{"formula": "Nd2Al3Ge", "sg": "Pmm2", "xc": "r2SCAN+rVV10", "formation enthalpy [eV atom⁻¹]": -0.66}